DFT results

- KNa<sub>2</sub>As (Fm-3m): DFT (r2SCAN) conduction-band effective mass 0.13 mₑ
- BeCd3O4 (I-42m): DFT-PBEsol conduction-band effective mass 0.11 mₑ
- Mg<sub>2</sub>PtO<sub>4</sub> (Cmmm): DFT (r2SCAN) (remark: doubtful) conduction-band effective mass 0.74 mₑ
- ordered PbSbO<sub>2</sub>Br<sub>0.5</sub>Cl<sub>0.5</sub> (Amm2): DFT (r2SCAN) conduction-band effective mass 0.33 mₑ
- Na<sub>2</sub>Li<sub>2</sub>ZrO<sub>4</sub> (C2/m): SG4 conduction-band effective mass 0.59 mₑ
- Ag4HF3 (Pm-3m): AM05 conduction-band effective mass 0.40 mₑ
- RbKTe (P4/nmm): PBEsol+D3(BJ)+SOC conduction-band effective mass 0.24 mₑ
- InPO4 (F-43m): rSCAN conduction-band effective mass 0.53 mₑ
- YHBr<sub>2</sub> (P6<sub>3</sub>/mmc): LDA+U conduction-band effective mass 0.93 mₑ
- AgGaC<sub>4</sub>P<sub>2</sub>N<sub>2</sub> (Cmm2): DFT-PBEsol conduction-band effective mass 1.65 mₑ
- ordered Mg<sub>0.5</sub>Hg<sub>0.5</sub>S (R-3m): DFT (r2SCAN) conduction-band effective mass 0.29 mₑ
- SrTa<sub>2</sub>S<sub>4</sub>O<sub>2</sub> (C2): hybrid DFT (HSE06) (remark: doubtful) conduction-band effective mass 1.23 mₑ
- NaGeNO (Pmmn): mTASK conduction-band effective mass 0.31 mₑ
- ordered Mg<sub>0.8</sub>Zn<sub>0.2</sub>S<sub>0.8</sub>Te<sub>0.2</sub> (Imm2): hybrid DFT (HSE06) conduction-band effective mass 0.26 mₑ
- ZrGeS3Se (Cmc21): r2SCAN+D3(BJ) conduction-band effective mass 0.61 mₑ
- Li<sub>2</sub>CdTiO<sub>4</sub> (I-4): DFT (r2SCAN) conduction-band effective mass 0.66 mₑ
- Al4Se3SCl4 (P3m1): r2SCAN+D3(BJ) conduction-band effective mass 0.35 mₑ
- K<sub>2</sub>YO<sub>6</sub>I (Fm-3m): DFT-PBEsol conduction-band effective mass 0.54 mₑ
- ordered Al<sub>0.75</sub>In<sub>0.25</sub>P<sub>0.25</sub>As<sub>0.25</sub>Sb<sub>0.5</sub> (Amm2): HISS conduction-band effective mass 0.21 mₑ
- Ga<sub>4</sub>Al<sub>2</sub>As<sub>3</sub>P<sub>3</sub> (P3m1): DFT-PBEsol conduction-band effective mass 0.18 mₑ
- CsAlS<sub>2</sub> (C2/c): DFT-PBEsol conduction-band effective mass 0.32 mₑ
- ordered TiPtGe<sub>0.5</sub>Si<sub>0.5</sub> (R3m): DFT (r2SCAN) conduction-band effective mass 0.57 mₑ
- ordered Cs<sub>0.5</sub>Rb<sub>0.5</sub>VN<sub>2</sub> (F-43m): HLE16 conduction-band effective mass 0.19 mₑ
- KBeSb (P-6m2): DFT (r2SCAN) conduction-band effective mass 0.45 mₑ
- Pb<sub>2</sub>GaNbO<sub>6</sub> (I4/m): rMGGAC (remark: doubtful) conduction-band effective mass 0.76 mₑ
- Zn<sub>3</sub>V<sub>2</sub>O<sub>8</sub> (P-1): DFT-PBEsol (remark: doubtful) conduction-band effective mass 2.55 mₑ
- OsSi<sub>4</sub>As<sub>4</sub> (P1): DFT-PBEsol (remark: doubtful) conduction-band effective mass 0.37 mₑ
- Cs3Au2Br (Immm): DFT (r2SCAN) conduction-band effective mass 0.52 mₑ
- ordered Na<sub>1.5</sub>Li<sub>1.5</sub>H<sub>2</sub>At (C222): EV93 (remark: doubtful) conduction-band effective mass 0.79 mₑ
- ordered In<sub>0.5</sub>Ga<sub>0.5</sub>Te<sub>0.25</sub>Se<sub>0.25</sub>S<sub>0.5</sub> (Cm): rVV10 (remark: doubtful: the gap is so narrow that the bands may be inverted) conduction-band effective mass 0.08 mₑ
- PbCd<sub>3</sub>Se<sub>2</sub>S<sub>2</sub> (C2): LAK conduction-band effective mass 0.60 mₑ
- Ca2BiSbO6 (R-3): r2SCAN+D3(BJ)-ATM conduction-band effective mass 0.60 mₑ